DFT results

According to SevenNet-l3i5 (machine-learned potential), HfCdN₂ [R3̄m, No. 166] (remark: without LO-TO splitting) has a highest zone-center phonon of 593 cm⁻¹.

At the DFT (r2SCAN) level, alpha-boron [R3̄m, No. 166] (remark: without LO-TO splitting) shows a highest zone-center phonon of 1190 cm⁻¹.

At the PET-OMAD-S (machine-learned potential) level, ordered Cd₀.₄Hg₀.₄Zn₀.₂Se [Cm, No. 8] (biaxially strained by +1.5% in the (001) plane) (remark: without LO-TO splitting) shows a highest zone-center phonon of 204 cm⁻¹.

According to DFT-PBEsol, TiLiCsF₆ [P312, No. 149] (remark: without LO-TO splitting) has a highest zone-center phonon of 598 cm⁻¹.